* tetragonal Ru2NiCuAl2 in P4mm, no. 99, V_Ru^× (next to 8 Al, 1 Ni and 5 Ru), 24-atom cell, from the pure elements: BEEF-vdW (remark: doubtful: it includes the strain energy of another functional's geometry) defect formation energy 1.22 eV
* tetragonal Ti2ZnAl in P4/mmm, no. 123, C_i^×, 32-atom cell, from the pure elements: r2SCAN defect formation energy -0.83 eV
* tetragonal W2Al5 in P4/mbm, no. 127, V_Al^× (site 2 of 2), 42-atom cell, W-rich: mBEEF (remark: doubtful: it includes the strain energy of another functional's geometry) defect formation energy 1.90 eV
* trigonal LiBa3Ru2O9 in P-3m1, no. 164, V_Ba^× (site 2 of 2), 30-atom cell, from the pure elements: r²SCAN+rVV10 defect formation energy 8.23 eV
* triclinic Cd3Hg2ZnTe6 in P1, no. 1, F_i^×, 36-atom cell, from the pure elements: PBEsol (remark: doubtful) defect formation energy -2.12 eV
* ScZrIrAg in F-43m, neutral Ir vacancy, 32-atom cell, from the pure elements: optB88-vdW (remark: doubtful: it includes the strain energy of another functional's geometry) defect formation energy 3.14 eV
* monoclinic In3AlP3Sb in Pm, no. 6, Sb_i^×, 32-atom cell, from the pure elements: r²SCAN+D4 defect formation energy 3.06 eV
* tetragonal ScPd5Sb in P4/mmm, no. 123, Sc_Sb^×, 28-atom cell, from the pure elements: PET-MAD-S 1.6 (machine-learned potential) defect formation energy -0.30 eV
* tetragonal Sr2PtNi3Ge4 in P-4m2, no. 115, Sr_i^×, 30-atom cell, from the pure elements: r2SCAN (remark: doubtful) defect formation energy 3.72 eV
* rhombohedral In4Al2P3As3 in R3, no. 146, V_P^×, 24-atom cell, from the pure elements: revTPSS (remark: doubtful: it includes the strain energy of another functional's geometry) defect formation energy 2.97 eV
* tetragonal Pt8Te in I4/mmm, no. 139, V_Pt^× (next to 10 Pt and 2 Te), 27-atom cell, Pt-rich: TM (remark: doubtful: it includes the strain energy of another functional's geometry) defect formation energy 0.77 eV
* orthorhombic MgCuO2 in Cmme, no. 67, V_Cu^×, 32-atom cell, from the pure elements: PBEsol defect formation energy 0.72 eV